{"compound": "AuLi2Mg3", "space_group": "P-3m1", "method": "PBEsol", "density of states within about 0.4 eV of the Fermi level [states/eV per atom]": 0.338}
{"compound": "MoS4Ti", "space_group": "P-6m2", "system": "Hf substitutional on Ti, 1 out of 4", "method": "r2SCAN+rVV10", "density of states within about 0.4 eV of the Fermi level [states/eV per atom]": 0.159}
{"compound": "MoW2", "space_group": "Fmmm", "method": "r2SCAN", "density of states within about 0.4 eV of the Fermi level [states/eV per atom]": 0.479}
{"compound": "AsNbSi", "space_group": "P4/nmm", "method": "PBEsol", "density of states within about 0.4 eV of the Fermi level [states/eV per atom]": 0.235}